Simulation summary

| formula | space group | system | functional | remark | softest optical mode frequency at q = 0 (negative if unstable) [1/cm] |
|---|---|---|---|---|---|
| TaGeSe2 | P63/mmc | - | GGA-PBEsol | - | 15.89 |
| COTe | R3m, No. 160 | +2% [11-20] uniaxial strain, lateral dimensions fixed | r2SCAN+D3(BJ) | doubtful: the differences between the cells may be largely numerical noise or rounding | 73.46 |
| VLiSe2 | R3m, No. 160 | - | PET-OMAD-S (machine-learned potential) | - | 153.1 |
| Fe3V | Pm-3n, No. 223 | - | PET-OMat-S (machine-learned potential) | - | 145.9 |